Simulation summary

Tm<sub>2</sub>BCN in I4mm, tetragonal by r2SCAN meta-GGA → volume per atom 13.0 Å^3/atom